Within r2SCAN+rVV10, the reaction Ru(EtCp)* + H2 → RuH* + EtCpH on amorphous WO3 with 4.1 OH per nm² (a model of tungsten's native oxide), carrying the product of O-H* + Ru(EtCp)(NC4H4) → O-Ru(EtCp)* + pyrrole (1.46 nm² cell) (remark: not checked against measurements; a lower path may exist; one patch of a glass that a learned potential made; the reference surface relaxed to a lower form) is found to have an E_TS − E(separated reactants) of 0.96 eV.
Within rev-vdW-DF2//r2SCAN+rVV10, the reaction O-H* + Hf(NMe2)4 → O-Hf(NMe2)3* + HNMe2 (Hf(NMe2)4 = tetrakis(dimethylamido)hafnium) at a full inhibitor layer of pinacolborane (bound by HBpin + H* → BC6H12O2* + H2; 3.3 per nm²) on amorphous HfO2 film surface with an areal OH density of 6.7/nm² (1.19 nm² cell) (remark: not checked against measurements; from a constrained structure, not a true saddle; one patch of a glass that a learned potential made) is found to have an E_TS − E(separated reactants) of 6.27 eV, an activation energy E_a referenced to the adsorbed state of 6.87 eV and a ΔE_TS = E_TS(with inhibitor) − E_TS(without inhibitor), best site on each surface of 7.93 eV.
Within rev-vdW-DF2//r2SCAN+rVV10, the reaction [C6H5O]* + Ru(tmm)(CO)3 → [C6H5O]Ru(tmm)(CO)2* + CO (Ru(tmm)(CO)3 = tricarbonyl(trimethylenemethane)ruthenium) at a full inhibitor layer of phenol (bound by phenol → C6H5O* + ½ H2; 5.6 per nm²) on bare TiN(100) slab (1.78 nm² cell) (remark: not checked against measurements; from a constrained structure, not a true saddle; other bonds change too) is found to have an E_TS − E(separated reactants) of 11.43 eV and an activation energy E_a referenced to the adsorbed state of 11.78 eV.
The reaction [C6H5N]H* + MoO2Cl2 → [C6H5N]MoO2Cl* + HCl at a full inhibitor layer of aniline (bound by aniline → C6H6N* + ½ H2; 3.9 per nm²) on pristine cubic TaN(100), distorted (1.54 nm² cell) was studied in rev-vdW-DF2//r2SCAN+rVV10 (remark: not checked against measurements; from a constrained structure, not a true saddle; its electronic state is in doubt; the ideal slab's distortion is peculiar to this cell), where its E_TS − E(separated reactants) equals 1.63 eV.